Calculated properties

| crystal | space group | case | method | remark | result |
|---|---|---|---|---|---|
| α-cristobalite SiO2(101) with 4.9 single silanols per nm² | - | reaction O-Nb(OEt)4* + H2O → O-Nb(OH)(OEt)3* + EtOH (co-reactant's ligand exchange; following O-H* + Nb(OEt)5 → O-Nb(OEt)4* + EtOH; the grafted Nb is bonded to one O and one OH of the surface), 1.63 nm² cell | HSE06-D3(BJ)//r2SCAN+rVV10 | r2SCAN+rVV10 missed its lab check on barriers; the path ends above the lowest product, and the step's own rise may be far lower | overall barrier (largest rise from any state to a later one, desorption included) 1.29 eV |
| gaseous WO2(CH3C(O)O)Cl | - | - | ωB97X-D3(BJ) | - | dipole moment 5.79 D |
| clean (100) facet of the cubic polymorph of TaN (distorted structure) | - | Cl atom (bonded to Mo, and to Ta of the surface; Cl-Mo 2.56 Å, Cl-surface Ta 2.46 Å; one of 2 alike) of intact adsorbed MoOCl4, θ = 0.65 nm⁻² | RPBE ΔSCF on r2SCAN+rVV10 geometries | not checked against measurements; the thin slab distorts; the surface is metastable, as it has a lower form; partly dissociated, with a bond stretched by over 18%; the slab is probably too thin, so it may be 0.4 eV off; at best metastable, as a reacted form is lower | core-level Cl 2p3/2 binding-energy shift (relative to Cl bonded to Mo in gaseous MoOCl4, after adding the adsorbate-free surface's work function) -3.57 eV |
| V_Si near the interface of SiO2 on strain-relaxed Si0.25Ge0.75(001) | - | 8.0 Å deep on the Si0.25Ge0.75 side of interface 1, 3 Ge + 1 Si nearest neighbours, EF = E_VBM(Si0.25Ge0.75), referenced to elemental Si | r²SCAN | one site in one model; includes a wider rearrangement of the stack; not converged with the cell's size; not checked against measurements | formation energy (charge 0) 3.08 eV; formation energy (charge -1) 3.08 eV; formation energy (charge -2) 3.27 eV; formation energy (charge -3) 3.90 eV |
| m-hafnia | - | Cu on the Hf site, -2 charge state with 1 unpaired electron, Cu relaxed away from the lattice site, without free-carrier scattering, orientationally averaged | PBEsol (partly with r2SCAN force constants) + T-matrix and Boltzmann transport | the same calculation in r2SCAN missed its lab check on dopants that give free carriers; the defect's scattering is probably a little low; leaves out scattering by the defect's spin or reorientation; the host's anharmonic force constants fit less well than usual | threshold defect concentration (lowering the lattice thermal conductivity at 300 K by 10%) 3.3e+19 cm⁻³; threshold defect concentration (lowering the lattice thermal conductivity at 300 K by 50%) 4.9e+20 cm⁻³ |
| polar o-phase ZrO2 (Pca21, No. 29) with Se at an anion-site fraction of 3.12% | - | Zr32O62Se2 cell at its equilibrium lattice parameters | GGA-PBEsol | not checked against measurements | lattice constant a 5.294 Å; lattice constant b 5.095 Å; lattice constant c 5.093 Å |
| reaction SiBr* → Br* + Si* on Si-terminated ZrSi2(021) (axes c < a < b) | - | - | r2SCAN+rVV10//rev-vdW-DF2 | not checked against measurements | reaction energy (each species adsorbed separately) -0.50 eV |
| NHNH on the (100) surface of iridium | - | - | rev-vdW-DF2 | - | zero-point energy change on adsorption 0.11 eV; net Bader charge on the adsorbate -0.49 e; work function change on adsorption (one adsorbate per 1.19 nm²) -0.77 eV; highest harmonic wavenumber of the adsorbate 3354 cm-1 |
| the reaction HCOOH* → HCOO* + H* on Mo(110) precovered with 4.5 N(CH3)2 per nm² | - | 1.12 nm² cell | harmonic transition-state theory on r2SCAN+rVV10//rev-vdW-DF2 | the same calculation in rev-vdW-DF2 missed its lab check on clean surfaces' barriers; the barrier may be too high, as the path starts above the reactants' lowest state; the layer rearranges into a higher form than its reference, and a lower one may exist; any barrier to entering the layer is left out | log10 of the reaction probability per collision from the gas (300 °C, if the layer doesn't block it) 0.0 |
| zirconium nitride (ZrN) | Fm-3m, #225 | stretched along [221], otherwise unconstrained | r²SCAN | - | lowest phonon frequency (over a small supercell's wavevectors without the translations, negative if imaginary, at 22.5% tensile strain) 0.57 THz |
| freestanding ZrO2 membrane with (001) faces and 6 cation layers, derived from the monoclinic P21/c polymorph | - | 2 × 1 lateral supercell, no passivation, La_Zr ×1 and F_O ×1 per 54 Å² cell, dopants in the second cation plane | r2SCAN on r2SCAN+rVV10 geometries | the same calculation in r2SCAN+rVV10 missed its lab check | segregation energy from the film's middle (negative if favorable) -0.409 eV per La |
| dissociative electron attachment to gas-phase Ga(SiCl3)Cl2 producing GaCl2⁻ and SiCl3 | - | - | CCSD(T)//ωB97X-D3(BJ) | not checked against measurements | thermochemical threshold energy at 0 K -0.18 eV |
| boron at the commensurate interface between Cu(111) and the Ta-terminated (0001) surface of trigonal Ta2N | - | areal solute density 1/0.72 nm⁻², commensurate 13:9 surface cells, θ = 13.9°, ε(Ta2N) = -1.2%, -1.2% | GGA-PBEsol | the same calculation in r2SCAN missed its lab check; an idealized interface, with no sites tried inside the Ta2N; the conductor would break within itself first | Rice-Wang change in the work of separation per solute atom (negative if embrittling) (solute on the Ta2N fracture surface) 0.26 eV |
| 4H-silicon carbide | - | complex formed by the C self-interstitial and Ga on the Si site, 4H polytype, charge 0, spin 1/2, on the quasi-cubic site of Si, about Cs symmetry, nucleus: Si with 4 C at 1.86 to 1.90 Å, 3.27 Å from the atom with the most spin, mean of 2 alike | HSE | - | net spin on the atom (in its Voronoi cell) 0.006 electrons; net s spin on the atom (in its PAW sphere) 0.001 electrons; net d spin on the atom (in its PAW sphere) 0.001 electrons |
| F on O's site in amorphous In-Ga-Zn oxide (In:Ga:Zn = 3:2:1) | - | at an O site originally bonded to Ga at 1.86 Å, Ga at 1.95 Å, In at 2.15 Å | HSE | a learned potential made the glass; not checked against measurements; one site in one model; a lower form exists; includes a lasting rearrangement of the glass | Fermi level, counted upwards from the conduction band minimum, at which the ion takes two electrons and parts into a neutral O vacancy and a distant ion (charge +1) 0.92 eV |
| fluorine–nitrogen-vacancy complex in the vicinity of the Si(001)–Si3N4 interface | - | 0.3 Å deep in a-Si3N4, measured from interface 1 | HSE | one site in one model; the defect moves or rebonds away from this site; includes a wider rearrangement of the stack; its depth differs with its charge; not checked against measurements | binding energy (positive if bound) relative to interstitial F 4.5 Å into the amorphous Si3N4 (Fermi level at mid-gap of Si) 3.52 eV; binding energy (positive if bound) relative to interstitial F 4.5 Å into the amorphous Si3N4 (Fermi level at the CBM of Si) 2.40 eV |
| amorphous In-Ga oxide (In:Ga = 3:1) | - | In atom (neighbours O at 2.05, 2.15, 2.21, 2.25 and 2.32 Å; H at 1.94 Å; nearest metal In at 3.01 Å; 1.94 Å from the defect) at an O vacancy holding one H (charge +1; as H on metal; the missing O was bonded to 4 In; nearest metals In at 2.2 Å, In at 2.4 Å, In at 2.6 Å, In at 2.7 Å and Ga at 2.9 Å) | r²SCAN | not checked against measurements; a learned potential made the glass; without the cell's charged background, about 0.2 eV higher per unit of positive charge; with the core hole its sign may differ | initial-state In 1s binding-energy shift (relative to its element's mean in the defect-free film) 0.09 eV; initial-state In 1s binding-energy shift (relative to the same atom without the defect) 0.24 eV |
| single C atom inserted into amorphous WN | - | mean of per-cell values, not corrected for tunneling | r2SCAN + harmonic transition-state theory | not checked against measurements; a most stable site has a host atom moved to another place, and a lower one may have been missed; a lower path may have been missed; a cell of the glass isn't fully settled; the settled glass's own saddles weren't calculated, which makes the barrier unsure; an unconverged hop may be higher; for H in metallic glasses such barriers are mostly above the measured ones; a learned potential made the glass; may be off by several orders of magnitude | log10 of the diffusivity in m²/s (25 °C) -65.9; log10 of the diffusivity in m²/s (100 °C) -54.0; log10 of the diffusivity in m²/s (400 °C) -32.9 |
| wurtzite ZnO | P63mc | Ag on Zn's site next to a vacancy of Zn, charge +1, spin 1, about C1 symmetry, nucleus: Zn with 4 O at 1.94 to 2.02 Å, 3.97 Å from the atom with the most spin | r2SCAN on HSE06 geometries | the ground state is unsure | quadrupole coupling eQVzz/h of ⁶⁷Zn 14.1 MHz; net spin on the atom (in its Voronoi cell) 0.013 electrons |
| free-standing 2H-MoSe2 monolayer with an adsorbed Ge atom | - | - | r2SCAN+rVV10 | not checked against measurements | formation energy when neutral (from diamond-structure Ge) 2.82 eV |
| gas-phase ReCl5 + SiH(CH3)3 ligand-exchange product complex before dissociation into ReHCl4 and SiCl(CH3)3 | - | spin multiplicity 3 | PBE0-D3(BJ)//ωB97X-D3(BJ) (ωB97X-V for some structures) | not checked against measurements; strong spin-orbit coupling is left out | enthalpy at 298 K relative to the separated reactants -86.5 kJ/mol |
| a-InGaZnO (In:Ga:Zn = 1:1:2) | - | Zn atom (bonded to 4 O; to 5 O without the defect; 3.35 Å from the defect) at an O vacancy with one H 2.1 Å away (charge -1; as H on metal; the missing O was bonded to 2 Ga and 1 Zn; the metals nearest to the vacant site are Ga at 1.4 Å, Ga at 1.4 Å, Zn at 2.1 Å, In at 3.1 Å and Zn at 3.1 Å) | r²SCAN | such values missed their lab check; a learned potential made the glass; metals trap two of the electrons, and in HSE06 such forms are almost never as stable as charge +1 | quadrupole coupling C_Q of ⁶⁷Zn -18.5 MHz; field-gradient asymmetry η 0.87 |
| chlorine-terminated Si(001) 2×1 surface | - | band of the symmetric Si-Cl stretch of Cl bonded to Si (mixed with the Si-Si stretch of Si bonded to three Cl and Si; motion of the slab's own bonds; one mode per cell) at the reacting site after the step SiCl2(g) + Cl* → SiCl3* (at a surface Si atom), cell area 2.4 nm² | GGA-PBEsol | the product may have lower forms | mean length of the stretching bonds 2.042 Å |
| H_i defect in amorphous In-Sn oxide, cation ratio In:Sn = 9:1 | - | site-averaged value | HISS + transition-state theory with r2SCAN prefactors | a learned potential made the glass; not checked against measurements; in r2SCAN it would probably ionise first at some sites; a larger cell would probably lower r2SCAN's barrier at some sites | log10 of the lowest-barrier hop's rate per second (charge -1, H moves among the metals, at 100 °C) 2.5; log10 of the lowest-barrier hop's rate per second (charge -1, H moves among the metals, at 250 °C) 5.5; log10 of the lowest-barrier hop's rate per second (charge -1, H moves among the metals, at 400 °C) 7.1 |
| O_i in amorphous InGaZnO4 generated with a cooling rate of 270 K/ps | - | at a site where it rests at charge 0 as a peroxide ion, with O bonded to Ga at 1.84 Å, Zn at 2.01 Å, and O bonded to In at 2.13 Å | HISS | a learned potential made the glass; not checked against measurements, and a related check on crystals missed; one site in one model | transition level below conduction band (0/-2) 1.60 eV; transition level above valence band (0/-2) 1.59 eV |
| the gas-phase ligand exchange RhCl3 + GeH4 → RhHCl2 + GeH3Cl | - | - | ωB97X-D3(BJ) | a ground state's spin is unsure | activation entropy at 298 K and 1 bar (from separated reactants, triplet path) -130.7 J/(mol K); zero-point contribution to the activation enthalpy (from separated reactants, triplet path) 5.5 kJ/mol |
| W_Si at the coincidence-site interface between C54 TiSi2(001) and 3C-SiC(111) terminated by Si | - | one solute atom per 0.59 nm², matched at 3:7 surface cells, rotated by 10.7°, SiC strained by 1.6% and 1%, with a the shortest axis and c the longest | GGA-PBEsol | the same calculation in r2SCAN missed its lab check; an idealized interface, with no sites tried inside the SiC; includes a transfer of charge that parted faces wouldn't have | Rice-Wang change in the work of separation per solute atom (negative if embrittling) (solute on the SiC fracture surface) 3.77 eV |
| magnesium oxide (MgO) | Fm-3m, #225 | Au on the Mg site, net spin moment: 1 μB for charge +2, 2 μB for charge +1 | HSE | the spin is unsure | mass-weighted displacement ΔQ between the charge states (+2/+1) 1.53 amu^½ Å; largest displacement of an atom between the charge states (+2/+1) 0.15 Å |
| monoclinic zirconium dioxide | P21/c, #14 | Zr self-interstitial, total spin moment of 0 μB in the 0 charge state and 1 μB in the -1 charge state, with a metastable structure in the 0 charge state | r²SCAN | one vibration describes it poorly; from an extrapolated curve; such values missed their lab check | Huang Rhys factor (charge -1, from the geometry of charge 0) 31 |
| amorphous ternary oxide containing gallium and zinc in a mole ratio of 5 to 1 | - | Zn atom (bonded to 4 O; 3.89 Å from the defect) at an O vacancy (charge 0; the missing O was bonded to 3 Ga; nearest metals Ga at 1.5 Å, Ga at 1.5 Å, Ga at 2.4 Å, Ga at 2.9 Å and Ga at 3.3 Å) | r²SCAN | such values missed their lab check; a learned potential made the glass | quadrupole coupling C_Q of ⁶⁷Zn 17.0 MHz; field-gradient asymmetry η 0.20 |
| fluorine at the Σ9 (114)[1-10] symmetric tilt grain boundary in fcc copper | - | solute concentration at the boundary of 1 atom/1.08 nm² | RPBE | the same calculation in r2SCAN missed its lab check | segregation energy from a substitutional site in bulk Cu (negative if bound) (most stable site) -0.40 eV |
| amorphous In-Ga-Zn oxide (In:Ga:Zn = 2:3:1) | - | In atom (bonded to 5 O; to 6 O without the defect; 2.42 Å from the defect) at an O vacancy (charge 0; the missing O was bonded to 2 In and 2 Ga; nearest metals In at 1.9 Å, Ga at 1.9 Å, Ga at 2.4 Å, In at 2.4 Å and In at 3.6 Å) | r²SCAN | such values missed their lab check, which had only other elements; a learned potential made the glass | quadrupole coupling C_Q of ¹¹⁵In 154 MHz; field-gradient asymmetry η 0.76 |